BN (space group F-43m), vacancy on N's site, charge +1, no free-carrier scattering, 1e20 defects/cm³, 300 K, relaxation-time approximation / r²SCAN + T-matrix and Boltzmann transport (remark: this method missed its lab check on dopants that give free carriers; the defect's scattering is probably a little low; a lower structure may have been missed; this charge state may not be the stable one) / phonon frequency (below which 50% of the heat is carried): 6.4 THz / phonon mean free path (below which 50% of the heat is carried): 510 nm
zinc-blende GaAs (space group F-43m), Sn on As's site, charge -1, no free-carrier scattering, 1e20 defects/cm³, 300 K, relaxation-time approximation / r²SCAN + T-matrix and Boltzmann transport (remark: this method missed its lab check on dopants that give free carriers; the defect's scattering is probably a little low) / phonon frequency (below which 50% of the heat is carried): 1.6 THz / phonon mean free path (below which 50% of the heat is carried): 190 nm
zinc-blende AlP (space group F-43m), S on P's site, charge +1, no free-carrier scattering, 1e20 defects/cm³, 300 K, relaxation-time approximation / PBEsol (partly with r²SCAN force constants) + T-matrix and Boltzmann transport (remark: the same calculation in r2SCAN missed its lab check on dopants that give free carriers; the defect's scattering is probably a little low) / phonon frequency (below which 50% of the heat is carried): 2.6 THz / phonon mean free path (below which 50% of the heat is carried): 310 nm
c-silicon, Ag_Si center, q = +1, defect density 1×10²⁰ cm⁻³, RTA at 300 K, without phonon-carrier scattering / PBEsol (partly with r²SCAN force constants) + T-matrix and Boltzmann transport (remark: the same calculation in r2SCAN missed its lab check on dopants that give free carriers; may not be converged in the phonon mesh; rough, as its electronic state depends on the k-points; the force constants are rough; sensitive to a small gap between the defect's levels) / phonon frequency (below which 50% of the heat is carried): 2.7 THz / phonon mean free path (below which 50% of the heat is carried): 61 nm